Density, by material and method

ErAgTe2 (P-421m)
- calculated, r²SCAN+rVV10: 7.71 g/cm³
- calculated, HSE06+D3: 8.1 g/cm³
- calculated, DFT-PBEsol: 7.789 g/cm³
- calculated, DFT-HSE06: 7.53 g/cm³
- experiment: 7.6 g/cm³ (tetragonal, AgGdTe2 type, single crystal, X-ray)

rock-salt CsH (Fm-3m)
- calculated, DFT-r2SCAN: 3.42 g/cm³
- calculated, DFT-PBE: 3.34 g/cm³
- calculated, r²SCAN+rVV10: 3.58 g/cm³
- calculated, r²SCANh: 3.43 g/cm³
- calculated, DFT-PBEsol: 3.627 g/cm³
- calculated, DFT-HSE06: 3.41 g/cm³
- experiment: 3.42 g/cm³ (rock salt, direct determination)

CaI2 (P-3m1)
- calculated, rev-vdW-DF2: 4.08 g/cm³
- calculated, HSE06+D3: 4.27 g/cm³
- calculated, DFT-PBE: 3.47 g/cm³
- calculated, vdW-DF3-opt2: 4.14 g/cm³
- calculated, r²SCAN+rVV10: 4.05 g/cm³
- calculated, vdW-DF-cx: 4.1 g/cm³
- calculated, PBE+D3(BJ): 4.14 g/cm³
- experiment: 3.96 g/cm³ (288 to 298 K)
- experiment: 4 g/cm³ (hexagonal)
- experiment: 3.956 g/cm³
- experiment: 3.95 g/cm³ (293 K)

1T-TiS2 (P-3m1)
- calculated, vdW-DF3-opt2: 3.34 g/cm³
- calculated, optB86b-vdW: 3.29 g/cm³
- calculated, r²SCAN+D3(BJ): 3.261 g/cm³
- calculated, r²SCAN+D4: 3.18 g/cm³
- calculated, r²SCAN+rVV10: 3.22 g/cm³
- calculated, rev-vdW-DF2: 3.3 g/cm³
- calculated, vdW-DF-cx: 3.38 g/cm³
- experiment: 3.21 g/cm³ (polycrystal)

Zr2CS MAX phase
- calculated, DFT-r2SCAN: 6.06 g/cm³
- calculated, r²SCAN+rVV10: 6.1 g/cm³
- calculated, DFT-PBE: 6.07 g/cm³
- calculated, DFT-PBEsol: 6.26 g/cm³
- experiment: 6.2 g/cm³

sudovikovite (PtSe2)
- calculated, PBE+D3(BJ): 9.883 g/cm³
- calculated, rVV10: 8.917 g/cm³
- calculated, r²SCAN+D4: 9.06 g/cm³
- calculated, r²SCAN+rVV10: 9.23 g/cm³
- calculated, DFT-PBEsol: 9.83 g/cm³
- calculated, HSE06+D3: 10.25 g/cm³
- calculated, vdW-DF-cx: 9.76 g/cm³
- calculated, optB88-vdW: 9.15 g/cm³
- experiment: 9.53 g/cm³

monoclinic Ta6S
- calculated, DFT-r2SCAN: 15.14 g/cm³
- experiment: 15.21 g/cm³ (directly measured density)
- experiment: 15.18 g/cm³ (X-ray density)

AlSi2O5(OH) (P-1)
- calculated, r²SCAN+D4: 2.86 g/cm³
- calculated, r²SCAN+rVV10: 2.88 g/cm³
- experiment: 2.84 g/cm³ (pyrophyllite, specific gravity of mineral)
- experiment: 2.8 g/cm³ (pyrophyllite, printed as specific gravity)

perovskite PrCoO3 (Pnma)
- calculated, DFT-r2SCAN: 7.56 g/cm³
- calculated, r²SCAN+U: 7.47 g/cm³
- calculated, DFT-PBE: 7.33 g/cm³
- experiment: 7.575 g/cm³ (perovskite, from unit-cell volume)

solid hydrogen peroxide (HO) (P41212)
- calculated, HSE06+D3: 1.823 g/cm³
- calculated, DFT-r2SCAN: 1.86 g/cm³
- experiment: 1.6436 g/cm³ (solid, 267 K)
- experiment: 1.71 g/cm³ (solid, solid, given as specific gravity)
- experiment: 1.6434 g/cm³ (solid, 268.7 K)

nitromagnesite (Mg(NO3)2·6H2O)
- calculated, r²SCAN+rVV10: 1.77 g/cm³
- experiment: 1636 kg/m³, or 1.636 g/cm³ (298 K)
- experiment: 1.63 g/cm³

costibite CoSbS
- calculated, DFT-PBE: 6.83 g/cm³
- calculated, DFT-PBEsol: 7.158 g/cm³
- calculated, DFT-r2SCAN: 6.92 g/cm³
- calculated, r²SCAN+rVV10: 7 g/cm³
- experiment: 6.87 g/cm³ (marcasite type, 298 K, ordered, mineral costibite, X-ray density)
- experiment: 6.89 g/cm³ (costibite, calculated from cell, X-ray)